DFT results

When substitutional Be on the Au site at the (111) intrinsic stacking fault in Au (space group Fm-3m, no. 225) is calculated with r2SCAN (VASP) (remark: this method missed its lab check; a lower structure may be missing), the Δγ per 1% of sites (dilute random solution estimate) is -1.2 mJ/m².
When Os_Pt at the (111) CTB in Pt (space group Fm-3m, no. 225) is calculated with r²SCAN (remark: this method missed its lab check; the reference site may not be converged), the Δγ per 1% of sites (dilute random solution estimate) is -1.4 mJ/m².
When Pb substituting for Hf at the I2 intrinsic stacking fault on (0001) in Hf (space group P6_3/mmc, no. 194) is calculated with r²SCAN (remark: this method missed its lab check), the Δγ per 1% of sites (dilute random solution estimate) is -33.1 mJ/m².
When Pd_Ag at the (111) CTB in Ag (space group Fm-3m, no. 225) is calculated with r2SCAN (VASP) (remark: this method missed its lab check), the Δγ per 1% of sites (dilute random solution estimate) is 0.4 mJ/m².